Compound	Symmetry	System	Functional	Remark	Result
diamond (C)	-	manganese on a lattice site, charge +1, spin 1, about C3v symmetry, nucleus: Mn with 12 C at 1.77 to 2.56 Å, part of the defect and with the most spin	DD-PBE0 on HSE06 geometries	transition-metal guests' couplings missed their lab check; the orbital term is left out, and may be large	⁵⁵Mn Fermi contact parameter -24.8 MHz; dipolar part T of the ⁵⁵Mn hyperfine interaction (A∥ = a_iso + 2T) 1.17 MHz
cyclo[CH(SiH₂)CHCHCHCH]* splitting into cyclo[CH(SiH)CHCHCHCH]* and H* on Si-terminated HfSi(210) (lattice axes b < c < a)	-	-	harmonic transition-state theory on rev-vdW-DF2	this method missed its lab check on barriers	log₁₀ of the forward rate constant k_f (s⁻¹) at 200 °C 10.1; log₁₀ of the forward rate constant k_f (s⁻¹) at 300 °C 10.8; log₁₀ of the forward rate constant k_f (s⁻¹) at 400 °C 11.2; log10 of the reverse reaction rate per site in s⁻¹ at unit coverages and 300 °C 9.7
orthorhombic Hf0.5Zr0.5O2(100) on amorphous SiO2	-	O atom (bonded to 2 Hf at 2.07 to 2.32 Å and 2 Zr at 2.10 to 2.28 Å; 2.5 Å from the defect's centre; 5.4 Å into the orthorhombic Hf0.5Zr0.5O2 from the interface) at an O vacancy (charge 0; 4.5 Å into the orthorhombic Hf0.5Zr0.5O2 from the interface) in a stack	PBEsol ΔSCF on HSE06 geometries	atoms' shifts narrowly missed their lab check; one small model of the interface; the alloy is an ordered stand-in	ΔBE O 1s vs. the mean reference line in pristine orthorhombic Hf₀.₅Zr₀.₅O₂ 0.20 eV; initial-state ΔE_B of O 1s relative to the mean line in orthorhombic Hf₀.₅Zr₀.₅O₂ without the defect 0.27 eV; final-state part of the O 1s CLS vs. the mean line in the interior of defect-free o-Hf₀.₅Zr₀.₅O₂ -0.07 eV
amorphous oxide with a metal composition of In:Ga:Zn = 1:4:1	-	O atom (bonded to 2 Ga and 1 Zn at 1.85 to 1.97 Å), quenched structure 6, no defects	r²SCAN	such values missed their lab check; a learned potential made the glass	¹⁷O NMR quadrupolar coupling parameter C_Q 4.90 MHz; quadrupole asymmetry parameter η 0.25
rutile GeO2	P42/mnm	interstitial K, in the lowest form on its migration path	GGA-PBEsol	not checked against measurements	lowest principal elastic dipole moment at charge +1 and E_F = E_v (positive sign: defect expands the lattice) 13.1 eV; middle of the three eigenvalues of the elastic dipole P, charge state q = +1, Fermi level pinned at the VBM, P > 0 for expansion 39.4 eV; largest principal value of the elastic dipole tensor in charge state +1 with the Fermi level at the VBM (positive for lattice expansion) 39.4 eV
hexagonal niobium disilicide (NbSi₂)	P6₂22, hexagonal	boron interstitial migration	PBEsol on rescaled r2SCAN geometries	not checked against measurements; by separate channels that join only at a higher energy	energy barrier to diffusion parallel to the (001) plane uncorrected for zero-point vibrations 2.19 eV; E_m in the (001) plane (incl. r2SCAN ZPE) 2.15 eV
wurtzite-type Al₀.₆₇Sc₀.₃₃N(0001) capacitor with Ti-terminated TiN(111) electrodes at zero bias	-	8 cation planes thick, ordered alloy with zigzag chains of the rarer cation, rock-salt TiN strained to fit the film, single domain, with Y in place of all the outermost cations at its top interface, polarized away from the top interface, planes counted from the interface that the polarization points away from	r2SCAN+rVV10	not checked against measurements; the electrode is strained by up to 5.6%	out-of-plane polar cation–anion displacement δ_z in cation plane 1 1.31 Å; out-of-plane polar cation–anion displacement δ_z in cation plane 2 0.71 Å; out-of-plane polar cation–anion displacement δ_z in cation plane 3 0.57 Å; out-of-plane polar cation–anion displacement δ_z in cation plane 4 0.56 Å; out-of-plane polar cation–anion displacement δ_z in cation plane 5 0.57 Å; out-of-plane polar cation–anion displacement δ_z in cation plane 6 0.57 Å
O₂* → 2 O* on the Si-terminated (112) surface of tetragonal WSi₂ with 12.9 preadsorbed O atoms per nm²	-	1.24 nm² surface supercell	harmonic transition-state theory on rev-vdW-DF2	this method missed its lab check on clean surfaces' barriers; the surface itself rearranges; the layer rearranges into a higher form than its reference, and a lower one may exist; may include a further rebuilding of the surface; any barrier to entering the layer is left out	log10 of the unblocked reaction probability per gas-surface encounter at 300 °C (no blocking by the layer) 0.0
α-cristobalite SiO₂(101) surface with 4.9 single silanol groups per nm²	-	band of the O-H stretch of weakly hydrogen-bonded OH bonded to Si (one mode per cell) at the reacting site before the step O-SiMe3* + SiH(NMe2)3 → O-SiH(NMe2)2* + SiMe3(NMe2) (earlier: SiMe3(NMe2) binds at O-H and loses NMe2 as HNMe2), 1.6 nm² supercell	GGA-PBEsol	not checked against measurements; rough, from few k-points	IR intensity per cell summed over both in-plane directions 510 km/mol
cubic copper (Cu)	Fm3̄m, cubic	brittle cleavage along a (100) sheet of Hf solutes occupying Cu lattice sites, 1 Hf per 4 primitive in-plane unit cells (planar density 3.92 × 10¹⁴ cm⁻²), electrically neutral cell, fracture plane between layers initially 1.79 Å apart	r2SCAN+rVV10 on r2SCAN geometries	the same calculation in r2SCAN missed its lab check	change in relaxed work of separation per Hf atom (bulk-to-surface segregation energy, negative if embrittling) -0.12 eV; relative change in relaxed cleavage energy compared with the pristine crystal -1.8 %
antipolar orthorhombic (Pbca) HfO2 with Y on 6.25% of the cation sites and Ta on 6.25% of the cation sites	-	clamped to the polar phase's (001) plane at 0% biaxial strain, in its own lowest orientation, one quasi-random Hf28Y2Ta2O64 cell	r²SCAN	not checked against measurements	shortest pseudocubic lattice parameter 5.021 Å; pseudocubic lattice parameter b_pc, with a_pc ≤ b_pc ≤ c_pc 5.042 Å; maximum pseudocubic lattice parameter 5.255 Å
wurtzite gallium nitride	-	calcium-tin pair (Ca_Ga–Sn_Ga), charge +1, spin 1/2, about C1 symmetry, nucleus: Ca with 5 N at 2.19 to 2.96 Å, part of the defect, 2.24 Å from the atom with the most spin	HSE	the isotropic part lacks core polarization	⁴³Ca Fermi-contact hyperfine constant -15.0 MHz; anisotropic ⁴³Ca hyperfine constant b (A∥ = a + 2b) -7.29 MHz